Formula  Space group  Case  Functional  Result
CuCd2Zn3O6  R3  -  PBEsol+DMFT  max. long-lived d moment (PM state) 0.943 Bohr magnetons; maximum equal-time d-shell moment 0.977 Bohr magnetons
MoCl6  P-31m  at 1 GPa  PBEsol+DMFT  max. long-lived d moment (PM state) 0.000 Bohr magnetons; maximum equal-time d-shell moment 1.698 Bohr magnetons
ZrRu4Ga3  P4/mmm  -  PBEsol+DMFT  max. long-lived d moment (PM state) 0.137 Bohr magnetons; maximum equal-time d-shell moment 1.467 Bohr magnetons; mass enhancement factor 1.208
ScNbCo4  F-43m  -  PBEsol+DMFT  max. long-lived d moment (PM state) 0.226 Bohr magnetons; maximum equal-time d-shell moment 1.774 Bohr magnetons; mass enhancement factor 1.416